At the LAK on r²SCAN geometries level, an In atom (bonded to 5 O; 3.55 Å from the defect) at an O vacancy (charge +2; the missing O was bonded to 1 In and 2 Zn; nearest metals Zn at 2.0 Å, Zn at 2.1 Å, In at 2.3 Å, Zn at 3.2 Å and In at 3.6 Å) in amorphous In-Zn oxide (In:Zn = 5:1) (remark: such values missed their lab check, which had only other elements; a learned potential made the glass) shows a ¹¹⁵In nuclear quadrupole coupling constant (C_Q) of -221 MHz. According to r2SCAN, an In atom (bonded to 4 O; to 5 O without the defect; 3.61 Å from the defect) at an O vacancy holding one H (charge -1; as H on metal; the missing O was bonded to 3 In; nearest metals In at 1.7 Å, In at 1.9 Å, In at 2.2 Å, In at 3.3 Å and In at 3.7 Å) in a-In2O3 (remark: such values missed their lab check, which had only other elements; a learned potential made the glass; the structure isn't a minimum in HSE06; it may ionize in a larger cell; metals trap two of the electrons, and in HSE06 such forms are almost never as stable as charge +1) has a ¹¹⁵In nuclear quadrupole coupling constant (C_Q) of -324 MHz and an asymmetry parameter of the nuclear quadrupole interaction of 0.36. According to LAK on r²SCAN geometries, an In atom (bonded to 5 O; 3.19 Å from the defect) at an O vacancy holding one H (charge -1; as H on metal; the missing O was bonded to 3 In and 1 Zn; nearest metals In at 2.0 Å, In at 2.0 Å, Zn at 2.3 Å, In at 2.5 Å and In at 3.7 Å) in a-InGaZnO (In:Ga:Zn = 5:1:3) (remark: such values missed their lab check, which had only other elements; a learned potential made the glass; it may ionize in a larger cell; metals trap two of the electrons, and in HSE06 such forms are almost never as stable as charge +1) has a ¹¹⁵In nuclear quadrupole coupling constant (C_Q) of 242 MHz. At the r²SCAN with semicore states level, an In atom (bonded to 5 O at 2.04 to 2.30 Å) in amorphous In-Zn-O with In:Zn = 2:1 (defect-free, melt-quenched sample 3) (remark: such values missed their lab check, which had only other elements; a learned potential made the glass) shows a ¹¹⁵In nuclear quadrupole coupling constant (C_Q) of -205 MHz. At the LAK on r²SCAN geometries level, an In atom (neighbours O at 2.09, 2.18, 2.21, 2.34 and 2.43 Å; H at 1.74 Å; nearest metal Ga at 3.11 Å; 1.74 Å from the defect) at interstitial H (charge -1; as H on metal; nearest metals In at 1.7 Å, In at 2.1 Å, In at 2.9 Å, Ga at 3.0 Å and In at 3.6 Å) in amorphous In-Ga-O with In:Ga = 3:1 (remark: such values missed their lab check, which had only other elements; a learned potential made the glass; usually not the lowest form at this charge; includes a lasting rearrangement of the glass) shows a ¹¹⁵In nuclear quadrupole coupling constant (C_Q) of -238 MHz and an asymmetry parameter of the nuclear quadrupole interaction of 0.34. At the r2SCAN level, an In atom (bonded to 5 O; to 6 O without the defect; 2.89 Å from the defect) at interstitial H (charge -1; as a hydroxyl; nearest metals Ga at 2.5 Å, Ga at 2.6 Å, Ga at 2.6 Å, In at 2.8 Å and In at 2.8 Å) in amorphous In-Ga-Zn oxide (In:Ga:Zn = 3:2:1) (remark: such values missed their lab check, which had only other elements; a learned potential made the glass; it may ionize in a larger cell; metals trap two of the electrons, and in HSE06 such forms are almost never as stable as charge +1; includes a lasting rearrangement of the glass) shows a ¹¹⁵In nuclear quadrupole coupling constant (C_Q) of 174 MHz and an asymmetry parameter of the nuclear quadrupole interaction of 0.69. According to HSE06 on r²SCAN geometries, an In atom (bonded to 4 O and 1 H; to 6 O without the defect; 1.77 Å from the defect) at an O vacancy holding one H (charge -1; as H on metal; the missing O was bonded to 3 In and 2 Zn; nearest metals In at 1.8 Å, Zn at 2.1 Å, In at 2.3 Å, In at 2.8 Å and Zn at 2.9 Å) in amorphous In-Zn-O with In:Zn = 1:2 (remark: such values missed their lab check, which had only other elements; a learned potential made the glass; it may ionize in a larger cell; metals trap two of the electrons, and in HSE06 such forms are almost never as stable as charge +1) has a ¹¹⁵In nuclear quadrupole coupling constant (C_Q) of -415 MHz. At the r2SCAN level, an In atom (bonded to 5 O; to 6 O without the defect; 3.49 Å from the defect) at an O vacancy with one H 4.6 Å away (charge +1; as H on metal; the missing O was bonded to 1 In and 3 Zn; the metals nearest to the vacant site are Zn at 1.9 Å, Zn at 2.3 Å, In at 2.6 Å, Zn at 2.9 Å and Ga at 3.2 Å) in a-InGaZnO4 (cooling rate 270 K/ps) (remark: such values missed their lab check, which had only other elements; a learned potential made the glass; includes a lasting rearrangement of the glass) shows a ¹¹⁵In nuclear quadrupole coupling constant (C_Q) of 353 MHz and an asymmetry parameter of the nuclear quadrupole interaction of 0.54. At the HSE06 on r²SCAN geometries level, an In atom (bonded to 5 O; 2.95 Å from the defect) at an O vacancy (charge 0; the missing O was bonded to 1 In and 2 Ga; nearest metals Ga at 1.7 Å, Ga at 2.0 Å, In at 2.4 Å, In at 2.9 Å and Ga at 3.7 Å) in amorphous In-Ga-O with In:Ga = 2:1 (remark: such values missed their lab check, which had only other elements; a learned potential made the glass; it may ionize in a larger cell; the sign means little, as η is near 1) shows a ¹¹⁵In nuclear quadrupole coupling constant (C_Q) of 253 MHz. At the r2SCAN level, an In atom (bonded to 6 O; to 5 O without the defect; 2.75 Å from the defect) at interstitial H (charge -1; as a hydroxyl; nearest metals Ga at 2.4 Å, Ga at 2.7 Å, Ga at 2.7 Å, In at 2.7 Å and In at 2.8 Å) in a-InGaZnO (In:Ga:Zn = 1:3:2) (remark: such values missed their lab check, which had only other elements; a learned potential made the glass; metals trap two of the electrons, and in HSE06 such forms are almost never as stable as charge +1) shows a ¹¹⁵In nuclear quadrupole coupling constant (C_Q) of 232 MHz and an asymmetry parameter of the nuclear quadrupole interaction of 0.25. At the r2SCAN level, an In atom (bonded to 5 O; 3.82 Å from the defect) at an O vacancy (charge +2; the missing O was bonded to 2 In and 2 Zn; nearest metals Zn at 2.1 Å, In at 2.2 Å, In at 2.4 Å, Zn at 3.1 Å and In at 3.8 Å) in a-InGaZnO (In:Ga:Zn = 3:1:1) (remark: such values missed their lab check, which had only other elements; a learned potential made the glass) shows a ¹¹⁵In nuclear quadrupole coupling constant (C_Q) of 256 MHz and an asymmetry parameter of the nuclear quadrupole interaction of 0.48. According to LAK on r²SCAN geometries, an In atom (bonded to 5 O; to 6 O without the defect; 2.39 Å from the defect) at an O vacancy (charge +2; the missing O was bonded to 2 In and 1 Zn; nearest metals In at 2.4 Å, Zn at 2.5 Å, In at 2.6 Å, In at 3.3 Å and In at 3.6 Å) in a-InGaZnO (In:Ga:Zn = 10:1:1) (remark: such values missed their lab check, which had only other elements; a learned potential made the glass; the structure isn't a minimum in HSE06; includes a lasting rearrangement of the glass) has a ¹¹⁵In nuclear quadrupole coupling constant (C_Q) of 185 MHz. According to LAK on r²SCAN geometries, an In atom (bonded to 6 O at 2.09 to 2.52 Å) in a-InGaZnO (In:Ga:Zn = 1:2:1) (defect-free, melt-quenched sample 8) (remark: such values missed their lab check, which had only other elements; a learned potential made the glass) has a ¹¹⁵In nuclear quadrupole coupling constant (C_Q) of 202 MHz. According to r2SCAN, an In atom (bonded to 5 O; 2.83 Å from the defect) at an O vacancy holding one H (charge +1; as H on metal; the missing O was bonded to 3 In and 1 Zn; nearest metals Zn at 2.0 Å, In at 2.3 Å, In at 2.4 Å, In at 2.8 Å and In at 2.8 Å) in a-InGaZnO (In:Ga:Zn = 5:1:6) (remark: such values missed their lab check, which had only other elements; a learned potential made the glass; the sign means little, as η is near 1) has a ¹¹⁵In nuclear quadrupole coupling constant (C_Q) of -191 MHz and an asymmetry parameter of the nuclear quadrupole interaction of 0.99. According to LAK on r²SCAN geometries, an In atom (bonded to 5 O; to 6 O without the defect; 3.72 Å from the defect) at an O vacancy holding one H (charge +1; as H on metal; the missing O was bonded to 1 In, 2 Ga and 1 Zn; nearest metals Ga at 1.8 Å, Zn at 2.2 Å, In at 2.4 Å, Ga at 3.1 Å and Zn at 3.5 Å) in a-InGaZnO (In:Ga:Zn = 2:3:1) (remark: such values missed their lab check, which had only other elements; a learned potential made the glass; includes a lasting rearrangement of the glass) has a ¹¹⁵In nuclear quadrupole coupling constant (C_Q) of 143 MHz. According to LAK on r²SCAN geometries, an In atom (bonded to 5 O; 3.30 Å from the defect) at an O vacancy holding one H (charge +1; as H on metal; the missing O was bonded to 1 In, 1 Ga and 1 Zn; nearest metals Ga at 1.7 Å, In at 2.3 Å, Zn at 2.4 Å, In at 3.3 Å and Zn at 3.3 Å) in amorphous In-Ga-Zn oxide (In:Ga:Zn = 2:1:2) (remark: such values missed their lab check, which had only other elements; a learned potential made the glass) has a ¹¹⁵In nuclear quadrupole coupling constant (C_Q) of -124 MHz. At the LAK on r²SCAN geometries level, an In atom (bonded to 5 O at 2.03 to 2.49 Å) in amorphous In-Ga-O with In:Ga = 1:1 (defect-free, melt-quenched sample 7) (remark: such values missed their lab check, which had only other elements; a learned potential made the glass) shows a ¹¹⁵In nuclear quadrupole coupling constant (C_Q) of 252 MHz. According to LAK on r²SCAN geometries, an In atom (with a share of the trapped electrons; neighbours O at 2.15, 2.16, 2.19 and 2.27 Å; nearest metal Ga at 2.65 Å; 1.77 Å from the defect) at an O vacancy holding one H (charge -1; as H on metal; the missing O was bonded to 1 In and 2 Ga; nearest metals Ga at 1.7 Å, In at 1.8 Å, Ga at 2.2 Å, Ga at 3.2 Å and Ga at 3.3 Å) in amorphous In-Ga-O with In:Ga = 1:5 (remark: such values missed their lab check, which had only other elements; a learned potential made the glass; metals trap two of the electrons, and in HSE06 such forms are almost never as stable as charge +1) has a ¹¹⁵In nuclear quadrupole coupling constant (C_Q) of 326 MHz and an asymmetry parameter of the nuclear quadrupole interaction of 0.76. At the r²SCAN with semicore states level, an In atom (bonded to 5 O at 2.10 to 2.19 Å) in a-InGaZnO (In:Ga:Zn = 2:1:3) (defect-free, melt-quenched sample 7) (remark: such values missed their lab check, which had only other elements; a learned potential made the glass) shows a ¹¹⁵In nuclear quadrupole coupling constant (C_Q) of 275 MHz. According to HSE06 on r²SCAN geometries, an In atom (neighbours O at 2.10, 2.12, 2.15 and 2.23 Å; H at 1.84 Å; nearest metal In at 3.17 Å; 1.84 Å from the defect) at an O vacancy holding two H (charge 0; as two H on metals; the missing O was bonded to 3 In and 1 Zn; nearest metals In at 2.2 Å, Zn at 2.2 Å, In at 2.3 Å, In at 2.5 Å and Ga at 3.2 Å) in a-InGaZnO (In:Ga:Zn = 4:1:1) (remark: such values missed their lab check, which had only other elements; a learned potential made the glass) has a ¹¹⁵In nuclear quadrupole coupling constant (C_Q) of 321 MHz and an asymmetry parameter of the nuclear quadrupole interaction of 0.72. At the r2SCAN level, an In atom (bonded to 5 O; 3.93 Å from the defect) at interstitial H (charge -1; as H on metal; nearest metals Ga at 1.6 Å, In at 1.9 Å, Ga at 2.9 Å, Ga at 3.3 Å and In at 3.6 Å) in amorphous In-Ga-O with In:Ga = 1:2 (remark: such values missed their lab check, which had only other elements; a learned potential made the glass; usually not the lowest form at this charge) shows a ¹¹⁵In nuclear quadrupole coupling constant (C_Q) of -225 MHz and an asymmetry parameter of the nuclear quadrupole interaction of 0.89. According to HSE06 on r²SCAN geometries, an In atom (bonded to 5 O; to 6 O without the defect; 3.34 Å from the defect) at an O vacancy holding two H (charge 0; as two H on metals; the missing O was bonded to 1 In, 1 Ga and 2 Zn; nearest metals In at 2.1 Å, Zn at 2.1 Å, Zn at 2.1 Å, Ga at 2.5 Å and Zn at 3.4 Å) in a-InGaZnO (In:Ga:Zn = 1:1:2) (remark: such values missed their lab check, which had only other elements; a learned potential made the glass) has a ¹¹⁵In nuclear quadrupole coupling constant (C_Q) of -320 MHz. At the HSE06 on r²SCAN geometries level, an In atom (bonded to 5 O; 3.17 Å from the defect) at an O vacancy holding two H (charge 0; as two H on metals; the missing O was bonded to 1 In, 1 Ga and 2 Zn; nearest metals Ga at 1.6 Å, Zn at 1.9 Å, In at 2.5 Å, Zn at 2.7 Å and Zn at 3.4 Å) in amorphous In-Ga-Zn oxide (In:Ga:Zn = 4:2:3) (remark: such values missed their lab check, which had only other elements; a learned potential made the glass; the sign means little, as η is near 1) shows a ¹¹⁵In nuclear quadrupole coupling constant (C_Q) of -161 MHz.